Computed values

CaLaH5 [#123] | r²SCAN | density 3.73 g/cm^3 | E_coh per atom 3.21 eV/atom
CsInO2 [#122] | r2SCAN+rVV10 | average volume per atom 20.5 A^3/atom
CuHgPS4 [#82] | r²SCAN | average volume per atom 22.0 A^3/atom
spinel NiFe2S4 | r²SCAN | density 4.75 g/cm^3 | energy relative to competing phases 62 meV/atom | E_coh per atom 4.16 eV/atom | N(E_F) 0.39 per eV per atom
Y3Ga8 [#191], spin-unpolarized | r²SCAN | calculated electronic band gap 0.00 eV
Cs2RbMnF6 [#139] | r2SCAN+U | E_form -3.00 eV/atom
Ra2NbMoO6 [Fm-3m] | r2SCAN+U | E_form -2.95 eV/atom
NaMgSb [F-43m] | HSE06 | calculated smallest valence-to-conduction band separation at the same k-point 1.84 eV
CaFe2O4-type BaLa2O4 | r2SCAN+rVV10 | E_form -3.49 eV/atom
K2CrS2 [Ibam] | r²SCAN | E_form -1.15 eV/atom
IrB [#187] | r²SCAN | calculated electronic band gap 0.00 eV
ZrPb3 [#221] | PBE | average volume per atom 27.6 A^3/atom
K2Na2TeO5 [#5], start: HSE06 | GW (G₀W₀@HSE06) | calculated electronic band gap 5.34 eV
RbLiSi2O5 [#29] | r²SCAN | calculated electronic band gap 5.55 eV
K3Mg2F7 [#139] | DD-r2SCANH | calculated electronic band gap 13.01 eV
BaYbP2O6 [P312], U: 5, valence: 2 | r2SCAN+U, with Yb²⁺ and U = 5 eV | position of the highest occupied 4f level (r2SCAN+U) 2.9 eV
Ra2InO3Cl [#129] | r²SCAN | E_form -2.48 eV/atom
Mn2FeCoSb4 [#10] | PBE | maximum local magnetic moment 3.20 μB | magnetic polarization J 0.58 T | abs(P(E_F)) 43 % | E(lowest non-FM order) − E(FM) 42 meV per magnetic atom
ilmenite-type MnGeO3 | r²SCAN | calculated smallest valence-to-conduction band separation at the same k-point 2.15 eV
TlMgScS3 [#10] | r2SCAN+rVV10 | average volume per atom 21.2 A^3/atom
Ti2Ta3C3N2 [#71] | r²SCAN | density 11.09 g/cm^3 | energy relative to competing phases 51 meV/atom | E_coh per atom 7.70 eV/atom | N(E_F) 0.35 per eV per atom
CaHf(PO4)2 [C2/m] | HSE06 | average volume per atom 13.3 A^3/atom
RbSbF6 [#148] | r²SCAN | density 4.14 g/cm^3 | energy relative to competing phases -272 meV/atom | E_coh per atom 3.86 eV/atom
KUOF5 [#107] | DD-r2SCANH with spin-orbit coupling | calculated electronic band gap 9.09 eV
K2LiAlN2 [#72] | r²SCAN | E_form -0.56 eV/atom
LiV4O4F [#11] | r2SCAN+U | maximum local magnetic moment 2.19 μB | magnetic polarization J 0.00 T
CuFeSeS [#21] | r²SCAN | calculated electronic band gap 0.71 eV
LiMo3N2S4 [#8] | r2SCAN+rVV10 | average volume per atom 15.0 A^3/atom
CuTaS2 [#186] | HSE06 | calculated smallest valence-to-conduction band separation at the same k-point 1.54 eV
Co2NiGa [I4/mmm] | r²SCAN | E_form -0.11 eV/atom
CuGaBr4 [#82] | r2SCAN+rVV10 | average volume per atom 27.9 A^3/atom
RbAgPO4 [#13] | r²SCAN | magnetic moment 0.00 Bohr magnetons per atom